DFT results

r2SCAN+rVV10 gives a surface O atom (bonded to 2 Ga, and to Si of the adsorbate; 0.1 Å above the adsorbate-free surface's top heavy atom) beside reacted SiCl4 (split into Cl2Si (on O) and 2 × Cl (on Ga)) on β-Ga2O3 (010) surface without adsorbates (0.73 nm⁻² coverage) (remark: the surface is metastable, as it has a lower form; other products may be lower) a minimum O–Ga bond length of 1.91 Å, a max. O-Ga bond distance of 2.09 Å and a length of the O-Si bond to the adsorbed species of 1.67 Å.